Simulation summary

compound, symmetry, system, functional, remark, result
the reactant complex of the gas-phase addition Nb((CH3)3CN)(N(CH3)2)3 + HCl → Nb((CH3)3CNH)(N(CH3)2)3Cl, -, singlet, ωB97X-D3(BJ), -, molar entropy at 298 K and 1 bar referenced to the isolated reactants -123.2 J/(mol K); Hirshfeld group charge Q of the atoms originating from the first reactant 0.11 e
HgPt5P, "P4/mmm, #123", at the r2SCAN equilibrium geometry, HSE06 + Boltzmann transport with a constant mean free path, the same calculation in r2SCAN missed its lab check, n_H(295 K) from the magnitude of the mean Hall coefficient 1.99 ×10²² cm⁻³; Hall mobility μ_H at 295 K per nanometer of mean free path 1.88 cm2/V·s
the gas-phase reaction CoCp(C4H6) → Co(C4H6) + Cp, -, C4H6: butadiene, a collision-limit estimate on ωB97M-V//PBE0-D3(BJ), "not checked against measurements; unsure, as CCSD(T) disagrees; a ground state's spin is unsure", log10 of an upper bound on the high-pressure rate constant in s⁻¹ at 200 °C -20.9; log10 of an upper bound on the high-pressure rate constant in s⁻¹ at 300 °C -13.5; log10 of an upper bound on the high-pressure rate constant in s⁻¹ at 400 °C -8.4
CCHCCHCC(a) → CCHCC(a) + CHC(a) on the ruthenium (10-15) surface, -, -, r²SCAN+rVV10//rev-vdW-DF2, not checked against measurements, reaction energy for separately adsorbed reactants and products -0.60 eV
tetragonal (P42/nmc) ZrO2 with Co on 6.25% of the cation sites and compensating vacancies on 3.12% of the O sites, -, "stress-free, one quasi-random Zr30Co2O62 cell", LDA, not checked against measurements, pseudocubic short-axis length 5.026 Å; intermediate pseudocubic lattice parameter 5.029 Å; longest cell edge in the pseudocubic setting 5.085 Å
clean platinum (111) surface, -, "reaction HfCl4 → HfCl3* + Cl* at a full inhibitor layer of acetylacetone (enol) (bound by Hacac → C5H7O2* + ½ H2; 2.4 per nm²), 1.67 nm² surface unit cell", r²SCAN+rVV10, -, TS bond length of the reacting Hf–Cl pair 3.52 Å; TS bond length of the reacting Cl–Pt pair 2.41 Å
isolated slab with 4 metal-atom layers built from bulk ferroelectric Pca21 Hf0.5Zr0.5O2 in the (111) orientation, -, "spontaneous polarization along c, Hf and Zr on alternating atomic planes, 1 F⁻ per 45 Å² added at the positive surface with an equal number of O exchanged for F at the negative one", r²SCAN+rVV10, not checked against measurements, mean bond length of F bound to 1 cation (at the polarization's positive face) 1.97 Å; mean Bader charge of F bound to 1 cation (at the polarization's positive face) -0.74 e; average metal–oxygen bond distance for O bonded to 2 cations at the positively poled surface 1.99 Å; average q_Bader of O bound to 2 cations (P+ face) -1.24 e; average metal–oxygen bond distance for O bonded to 3 cations at the positively poled surface 2.17 Å; average q_Bader of O bound to 3 cations (P+ face) -1.33 e
fragmentation of adsorbed CHCHCH into C2H2 and CH adspecies on Si-terminated TaSi2(10-12), -, -, harmonic transition-state theory on rev-vdW-DF2, this method missed its lab check on barriers; the surface itself rearranges, "log10(k_f/s⁻¹) at 200 °C 4.3; log10(k_f/s⁻¹) at 300 °C 5.8; log10(k_f/s⁻¹) at 400 °C 6.9; common logarithm of the rate constant of the back reaction in s⁻¹ per site, at 300 °C and unit coverages 7.3"
amorphous In-Zn oxide (In:Zn = 1:1), -, "O atom (bonded to 1 In and 2 Zn; 3.06 Å from the defect) at an O vacancy holding one H (charge +1; as H on metal; the missing O was bonded to 2 In and 1 Zn; nearest metals In at 2.0 Å, Zn at 2.1 Å, In at 2.2 Å, In at 3.1 Å and Zn at 3.7 Å)", r²SCAN, such values missed their lab check; a learned potential made the glass, oxygen-17 quadrupolar coupling C_Q 4.70 MHz; quadrupole asymmetry parameter η 0.27
gaseous WF3(NH2), -, name: amidotrifluorotungsten, ωB97M-V//ωB97X-D3(BJ), not checked against measurements, ionization energy without geometry relaxation 9.11 eV; adiabatic ionization energy (AIE) 7.82 eV; electron affinity at the fixed neutral geometry 1.06 eV; EA_ad 1.44 eV
adsorbate-free W(110), -, "surface W atom (bonded to 10 W, and to Cl of the adsorbate; 0.1 Å above the adsorbate-free surface's top heavy atom; one of 2 alike) beside the adsorbed product of the step MoO2Cl2 → MoOCl2* + O*, surface coverage 0.88 nm⁻²", RPBE ΔSCF on r²SCAN+rVV10 geometries, "its lab check passed, but had no case like this; the product may have lower forms", "W 4f7/2 binding energy (referenced to the Fermi level, calibrated to one measured line) 31.25 eV; ΔBE(W 4f7/2) vs. the substrate peak -0.15 eV"
La-doped HfO2/SiO2/Si(001), -, Si atom (bonded to 4 O at 1.59 to 1.66 Å; 1.7 Å into the amorphous SiO2 from the SiO2/HfO2 interface nearest the channel's lower face) in a stack, HSE06 ΔSCF, atoms' shifts narrowly missed their lab check; one small model of the interface; the frozen core made Si's shifts 12% too large in test molecules; includes this model's interface dipole, Si 2p binding energy shift relative to the average inside the Si layer 4.10 eV
"TiN(111) with a monolayer of O occupying the next N sites and an H:O ratio of 1:3 in that layer, versus amorphous SiO2 with 4.1 OH per nm²", -, "initial uptake of pentakis(dimethylamido)tantalum with no inhibitor, 10 Pa precursor partial pressure", transition-state theory on rev-vdW-DF2//r²SCAN+rVV10 (no better than guessing on published processes), "this method missed its lab check on sticking probabilities; first steps on ideal surfaces, not a film's selectivity; one patch of a glass that a learned potential made; the slab has a lower form; this approach missed its lab check on selectivity; uptake on oxidised TiN is rough", log₁₀ of the uptake-rate ratio of oxidized TiN to SiO2 at 150 °C -17.8; log₁₀ of the uptake-rate ratio of oxidized TiN to SiO2 at 250 °C -16.3; log₁₀ of the uptake-rate ratio of oxidized TiN to SiO2 at 350 °C -15.2
N on S's site beside a vacancy of S across the layer in free-standing monolayer 2H-WS2, -, -, r²SCAN+rVV10, not checked against measurements, charge-neutral formation energy with respect to N2 gas and α-sulfur 4.31 eV
elementary step RhCl(PF3)2* → RhCl(PF3)* + PF3* on RhAl(110) with mixed Al/Rh termination, -, -, rev-vdW-DF2, this method puts whole depositions too far uphill, reaction energy for separately adsorbed reactants and products -0.97 eV
SiC, "F-43m, #216", intrinsic SF on (111), HSE06 on r²SCAN geometries, -, change in electron potential energy across the fault in the direction of the cation face 0.254 eV